First-principles data

| formula | system | method | remark | 0 K thermochemical limit for the reaction [eV] |
|---|---|---|---|---|
| the gas-phase ion-pair formation e⁻ + MgCp(vinyl) → Mg(vinyl)⁺ + Cp⁻ + e⁻ | - | PBE0-D3(BJ)//ωB97X-D3(BJ) | not checked against measurements | 8.54 |
| gas-phase dissociative electron capture by GaCl2(CF3COCHCOCF3) yielding CF3COCHCOCF3⁻ and neutral GaCl2 | hfac: hexafluoroacetylacetonato | PBE0-D3(BJ)//ωB97X-D3(BJ) | not checked against measurements | 0.31 |
| gas-phase dissociative ionization e⁻ + SnH(NMe2) → SnH + NMe2⁺ (rearranged) + 2 e⁻ | - | CCSD(T)//ωB97X-D3(BJ) | not checked against measurements | 8.52 |
| gas-phase dissociative electron capture by [BCl3(py)] producing Cl⁻ and neutral [BCl2(py)] | py: pyridine | CCSD(T)//ωB97X-D3(BJ) | not checked against measurements | 0.21 |
| gas-phase ion-pair formation e⁻ + MoOCl(NMe2) → MoOCl⁻ + NMe2⁺ (rearranged) + e⁻ | - | B2GP-PLYP-D3(BJ)//ωB97X-D3(BJ) | not checked against measurements; a ground state's spin is unsure | 7.77 |
| the gas-phase dissociative ionization e⁻ + GeCl3(OSiH3) → GeCl3 + SiH3O⁺ (rearranged) + 2 e⁻ | - | CCSD(T)//ωB97X-D3(BJ) | not checked against measurements | 10.68 |